Sr$_{3}$Bi$_{2}$O (Cmcm) by r2SCAN+rVV10 → unscreened plasma frequency 4.33 eV, square root of the mean-square Fermi velocity 12.1 ×10⁵ m/s, ρλ 31.9 ×10⁻¹⁶ Ω m², lowest plasma frequency ω$_{p}$ 0.12 eV, maximum Drude plasma frequency 6.04 eV, product of bulk resistivity and mean free path (ρ$_{0λ}$) along the optimal axis 15.7 ×10⁻¹⁶ Ω m²
Ti4MnRh (P4/mmm) by r2SCAN meta-GGA → unscreened plasma frequency 3.53 eV, square root of the mean-square Fermi velocity 2.72 ×10⁵ m/s, ρλ 11.1 ×10⁻¹⁶ Ω m², lowest plasma frequency ω$_{p}$ 1.23 eV, maximum Drude plasma frequency 4.23 eV, product of bulk resistivity and mean free path (ρ$_{0λ}$) along the optimal axis 7.73 ×10⁻¹⁶ Ω m²
V5Ge (Cmmm) by r2SCAN meta-GGA → unscreened plasma frequency 3.01 eV, square root of the mean-square Fermi velocity 2.32 ×10⁵ m/s, ρλ 13.6 ×10⁻¹⁶ Ω m², lowest plasma frequency ω$_{p}$ 2.80 eV, maximum Drude plasma frequency 3.23 eV, product of bulk resistivity and mean free path (ρ$_{0λ}$) along the optimal axis 12.4 ×10⁻¹⁶ Ω m²
La$_{3}$Cu$_{4}$Si$_{4}$ (Immm) by r2SCAN meta-GGA → unscreened plasma frequency 2.63 eV, square root of the mean-square Fermi velocity 4.21 ×10⁵ m/s, ρλ 32.0 ×10⁻¹⁶ Ω m², lowest plasma frequency ω$_{p}$ 2.12 eV, maximum Drude plasma frequency 3.35 eV, product of bulk resistivity and mean free path (ρ$_{0λ}$) along the optimal axis 20.8 ×10⁻¹⁶ Ω m²
Y$_{6}$SbAs$_{3}$P$_{2}$ (C2/m) by r2SCAN meta-GGA → unscreened plasma frequency 1.71 eV, square root of the mean-square Fermi velocity 5.67 ×10⁵ m/s, ρλ 97.9 ×10⁻¹⁶ Ω m², lowest plasma frequency ω$_{p}$ 1.64 eV, maximum Drude plasma frequency 1.82 eV, product of bulk resistivity and mean free path (ρ$_{0λ}$) along the optimal axis 84.7 ×10⁻¹⁶ Ω m²
NbAu$_{4}$Zn$_{3}$ (P4/mmm) by r2SCAN meta-GGA → unscreened plasma frequency 6.71 eV, square root of the mean-square Fermi velocity 8.86 ×10⁵ m/s, ρλ 10.1 ×10⁻¹⁶ Ω m², lowest plasma frequency ω$_{p}$ 5.04 eV, maximum Drude plasma frequency 7.41 eV, product of bulk resistivity and mean free path (ρ$_{0λ}$) along the optimal axis 8.33 ×10⁻¹⁶ Ω m²
ScHfCu4 (F-43m) by r2SCAN meta-GGA → unscreened plasma frequency 4.36 eV, square root of the mean-square Fermi velocity 3.80 ×10⁵ m/s, ρλ 10.3 ×10⁻¹⁶ Ω m²
CoCr$_{2}$Te$_{4}$ (C2/m) by r2SCAN meta-GGA → unscreened plasma frequency 2.77 eV, square root of the mean-square Fermi velocity 4.78 ×10⁵ m/s, ρλ 32.8 ×10⁻¹⁶ Ω m², lowest plasma frequency ω$_{p}$ 2.15 eV, maximum Drude plasma frequency 3.09 eV, product of bulk resistivity and mean free path (ρ$_{0λ}$) along the optimal axis 26.4 ×10⁻¹⁶ Ω m²
Ti6SiN4 (Cmcm) by r2SCAN meta-GGA → unscreened plasma frequency 3.14 eV, square root of the mean-square Fermi velocity 2.83 ×10⁵ m/s, ρλ 15.2 ×10⁻¹⁶ Ω m², lowest plasma frequency ω$_{p}$ 2.70 eV, maximum Drude plasma frequency 3.59 eV, product of bulk resistivity and mean free path (ρ$_{0λ}$) along the optimal axis 11.5 ×10⁻¹⁶ Ω m²
BaRu2B2 (I4/mmm) by r2SCAN meta-GGA → unscreened plasma frequency 2.29 eV, square root of the mean-square Fermi velocity 2.55 ×10⁵ m/s, ρλ 27.9 ×10⁻¹⁶ Ω m², lowest plasma frequency ω$_{p}$ 0.75 eV, maximum Drude plasma frequency 2.75 eV, product of bulk resistivity and mean free path (ρ$_{0λ}$) along the optimal axis 19.5 ×10⁻¹⁶ Ω m²
FePd6In (P4/mmm) by r2SCAN meta-GGA → unscreened plasma frequency 4.65 eV, square root of the mean-square Fermi velocity 4.69 ×10⁵ m/s, ρλ 13.3 ×10⁻¹⁶ Ω m², lowest plasma frequency ω$_{p}$ 4.44 eV, maximum Drude plasma frequency 4.76 eV, product of bulk resistivity and mean free path (ρ$_{0λ}$) along the optimal axis 12.7 ×10⁻¹⁶ Ω m²
ScAlSi (Cmcm) by r2SCAN meta-GGA → unscreened plasma frequency 4.14 eV, square root of the mean-square Fermi velocity 6.07 ×10⁵ m/s, ρλ 18.8 ×10⁻¹⁶ Ω m², lowest plasma frequency ω$_{p}$ 3.22 eV, maximum Drude plasma frequency 4.75 eV, product of bulk resistivity and mean free path (ρ$_{0λ}$) along the optimal axis 13.3 ×10⁻¹⁶ Ω m²
NbNi$_{5}$Pt$_{6}$ (Cmmm) by r2SCAN meta-GGA → unscreened plasma frequency 4.22 eV, square root of the mean-square Fermi velocity 3.41 ×10⁵ m/s, ρλ 11.2 ×10⁻¹⁶ Ω m², lowest plasma frequency ω$_{p}$ 3.94 eV, maximum Drude plasma frequency 4.37 eV, product of bulk resistivity and mean free path (ρ$_{0λ}$) along the optimal axis 10.3 ×10⁻¹⁶ Ω m²
AgGa$_{5}$ (Cmmm) by r2SCAN meta-GGA → unscreened plasma frequency 9.91 eV, square root of the mean-square Fermi velocity 13.9 ×10⁵ m/s, ρλ 7.23 ×10⁻¹⁶ Ω m², lowest plasma frequency ω$_{p}$ 9.54 eV, maximum Drude plasma frequency 10.16 eV, product of bulk resistivity and mean free path (ρ$_{0λ}$) along the optimal axis 6.86 ×10⁻¹⁶ Ω m²
YNbPt$_{6}$ (P4/mmm) by r2SCAN meta-GGA → unscreened plasma frequency 1.91 eV, square root of the mean-square Fermi velocity 3.69 ×10⁵ m/s, ρλ 62.6 ×10⁻¹⁶ Ω m², lowest plasma frequency ω$_{p}$ 1.73 eV, maximum Drude plasma frequency 1.99 eV, product of bulk resistivity and mean free path (ρ$_{0λ}$) along the optimal axis 54.8 ×10⁻¹⁶ Ω m²
Rh$_{2}$CoGa (P4/mmm) by r2SCAN meta-GGA → unscreened plasma frequency 4.44 eV, square root of the mean-square Fermi velocity 4.39 ×10⁵ m/s, ρλ 13.0 ×10⁻¹⁶ Ω m², lowest plasma frequency ω$_{p}$ 4.32 eV, maximum Drude plasma frequency 4.68 eV, product of bulk resistivity and mean free path (ρ$_{0λ}$) along the optimal axis 12.0 ×10⁻¹⁶ Ω m²
Sc$_{10}$Ga$_{3}$Sb$_{3}$ (P-62m) by r2SCAN meta-GGA → unscreened plasma frequency 1.58 eV, square root of the mean-square Fermi velocity 1.94 ×10⁵ m/s, ρλ 40.8 ×10⁻¹⁶ Ω m², lowest plasma frequency ω$_{p}$ 1.25 eV, maximum Drude plasma frequency 1.73 eV, product of bulk resistivity and mean free path (ρ$_{0λ}$) along the optimal axis 35.5 ×10⁻¹⁶ Ω m²
Er$_{6}$Cu$_{16}$Al$_{7}$ (Fm-3m) by r2SCAN meta-GGA → unscreened plasma frequency 2.30 eV, square root of the mean-square Fermi velocity 2.75 ×10⁵ m/s, ρλ 28.2 ×10⁻¹⁶ Ω m²
MgIn (Cm) by r2SCAN meta-GGA → unscreened plasma frequency 7.25 eV, square root of the mean-square Fermi velocity 10.9 ×10⁵ m/s, ρλ 10.9 ×10⁻¹⁶ Ω m², lowest plasma frequency ω$_{p}$ 6.26 eV, maximum Drude plasma frequency 7.73 eV, product of bulk resistivity and mean free path (ρ$_{0λ}$) along the optimal axis 9.72 ×10⁻¹⁶ Ω m²
Ca$_{3}$PdPt$_{8}$ (R3m) by r2SCAN meta-GGA → unscreened plasma frequency 4.06 eV, square root of the mean-square Fermi velocity 5.17 ×10⁵ m/s, ρλ 17.0 ×10⁻¹⁶ Ω m², lowest plasma frequency ω$_{p}$ 4.00 eV, maximum Drude plasma frequency 4.08 eV, product of bulk resistivity and mean free path (ρ$_{0λ}$) along the optimal axis 16.6 ×10⁻¹⁶ Ω m²
ScRuAl$_{3}$ (Pm-3m) by r2SCAN meta-GGA → unscreened plasma frequency 3.70 eV, square root of the mean-square Fermi velocity 5.40 ×10⁵ m/s, ρλ 19.8 ×10⁻¹⁶ Ω m²
V$_{5}$W$_{5}$Si$_{6}$ (Amm2) by r2SCAN meta-GGA → unscreened plasma frequency 1.86 eV, square root of the mean-square Fermi velocity 1.61 ×10⁵ m/s, ρλ 26.5 ×10⁻¹⁶ Ω m², lowest plasma frequency ω$_{p}$ 1.65 eV, maximum Drude plasma frequency 2.11 eV, product of bulk resistivity and mean free path (ρ$_{0λ}$) along the optimal axis 22.2 ×10⁻¹⁶ Ω m²
Nb5CrRu4 (P4/mmm) by r2SCAN meta-GGA → unscreened plasma frequency 4.28 eV, square root of the mean-square Fermi velocity 4.72 ×10⁵ m/s, ρλ 14.0 ×10⁻¹⁶ Ω m², lowest plasma frequency ω$_{p}$ 2.99 eV, maximum Drude plasma frequency 4.80 eV, product of bulk resistivity and mean free path (ρ$_{0λ}$) along the optimal axis 11.3 ×10⁻¹⁶ Ω m²
MgIrCuAl (F-43m) by r2SCAN meta-GGA → unscreened plasma frequency 7.24 eV, square root of the mean-square Fermi velocity 9.33 ×10⁵ m/s, ρλ 9.18 ×10⁻¹⁶ Ω m²